| formula | space group | system | functional | remark | result |
|---|---|---|---|---|---|
| C₄H₁₀F₄GeS₂ | P2₁/c | under an applied pressure of 3 GPa | r²SCAN+D3(BJ) | - | lowest optical phonon at the zone centre (negative if imaginary) 17.43 cm⁻¹ |
| SrNiMnGe₂ | I4̄m2 | (110) biaxial strain, ε = -1% | GAM | doubtful | volume 19 Å³ per atom |
| VPd6Au2 | C2/m | +3% shear strain between [001] and [010] | DFT-r2SCAN | - | magnetic moment 0.2 μB per atom |
| Pd₂CuIn₂ | C2/m | fixed Au₂CuIn₂ cell | DFT-PBEsol | doubtful | density of states within about 0.2 eV of the Fermi level 0.441 states/eV per atom |
| SrTiH₄ | R3̄m | under an applied pressure of 4 GPa | DFT-PBEsol | - | volume 10 Å³ per atom |
| TiTe3 | P4/mmm | +2% biaxial strain in the (110) plane | vdW-DF2 | - | calculated band gap 0.0 eV |
| SnGe₂SiS₈ | P4̄ | fixed SnGe₂SiSe₈ cell | PBE0-1/3 | - | calculated smallest direct gap 4.763 eV; median energy of the optical transitions 8.029 eV |
| ZrNb₃C₂P₂ | P3m1 | - | vdW-DF3-opt1 | - | density of states within about 0.2 eV of the Fermi level 0.251 states/eV per atom |
| C₈H₄N₂ | P2₁/c | under an applied pressure of 1.5 GPa | HSE06+D3 | - | longest distance from H to its first shell of neighbours 1.080 Å; change in volume -9.597 % |
| crystalline borazine (BNH₂) | - | - | HISS | - | calculated band gap 6.9 eV |
| Cd₃ZnTe₄ | R3m | - | LMBJ | - | hole mass (harmonic mean over directions) 0.323 m_e |
| CoPd4Ni2Fe | P4mm | - | EAM (force field) | - | lowest optical phonon at the zone centre (negative if imaginary) 62.07 cm⁻¹ |